Calculated properties

ordered Rh5Si0.5Ge2.5 (space group Pm, #6) | DFT-r2SCAN | mean Si–neighbor distance (6 nearest neighbors): 2.453 Å | mean Ge–neighbor distance (6 nearest neighbors): 2.485 Å
ordered Pt3Si0.75Ge0.25 (space group Cm, #8) | DFT-r2SCAN | mean Si–neighbor distance (6 nearest neighbors): 2.434 Å | mean Ge–neighbor distance (6 nearest neighbors): 2.497 Å
Ti3SiO8 (space group Immm, #71) | DFT-r2SCAN | mean Si–neighbor distance (6 nearest neighbors): 1.811 Å
Zr4Ta2Si5 (space group C2/m) | DFT-r2SCAN | mean Si–neighbor distance (6 nearest neighbors): 2.615 Å